Calculated properties

Within HSE06@PBE, a (11-20)-oriented SnPbSeTe surface (space group R3m) (8.8 Å thick) is found to have a theoretical band gap of 1.2 eV.
A (001) slab of MnO (manganous oxide) (roughly 11 angstroms thick) was studied in PBEsol (remark: not the ground state), where its theoretical band gap equals 0.0 eV.
a (1 1 0)-oriented zinc blende cadmium monosulfide surface (space group F-43m) (12.4 Å thick) was studied in HSEsol, where its theoretical band gap equals 2.4 eV. Experiment gives bulk CdS (sphalerite, F-43m) a band gap of 2.4 eV.
GaAl3P3As (space group P1) was studied in r²SCAN, where its theoretical band gap equals 1.9 eV.
Within HSE06@PBE, a (11-20)-oriented wurtzite aluminium antimonide surface (10.9 Å thick) is found to have a theoretical band gap of 1.7 eV. Experiment gives bulk AlSb (F-43m) a band gap of 1.65 eV (300 K).
a (1 1 0)-oriented rock salt magnesium selenide surface (3.9 Å thick) was studied in HSE06@PBE, where its theoretical band gap equals 2.6 eV. As measured, bulk MgSe (zinc blende, F-43m) has a band gap of 4.05 eV (300 K).
An isolated sheet of PtHfSSe3 (space group Cm) (4-layer slab) was studied in HSEsol, where its theoretical band gap equals 0.9 eV.
A (11-20) slab of Ga2Y (≈13 Å thick, Ga → Pb substitution at the outermost Ga sites) was studied in WC, where its theoretical band gap equals 0.0 eV.
A (0 1 0)-oriented surface of SiO2 (silicon(IV) oxide) (space group Cc) (13.2 Å thick) was studied in RPBE, where its theoretical band gap equals 1.7 eV. Experimentally, bulk SiO2 (phase not stated) has a band gap of 9.0 eV (indirect).
In2TlP3 (space group P3m1) was studied in HSEsol, where its theoretical band gap equals 0.6 eV.
GeSiO4 (space group P2_1/c) was studied in HSEsol, where its theoretical band gap equals 4.6 eV.
Within PBE, a (1 0 0)-oriented AlYSi surface (space group Cmcm) (8.0 Å thick) is found to have a theoretical band gap of 0.0 eV.
Within PBE, AuPd (space group P2/m) is found to have a theoretical band gap of 0.0 eV.
The (001) surface of In2MoO6 (space group P42/mnm) (14.4 Å film) was studied in r²SCAN, where its theoretical band gap equals 1.6 eV.
a (1 1 0)-oriented Ta3Hf2 surface (space group C2/m) (8.8 Å thick) was studied in PBE, where its theoretical band gap equals 0.0 eV.
Within HSE06@PBE, Y2TaNbO8 (space group C2) is found to have a theoretical band gap of 5.6 eV.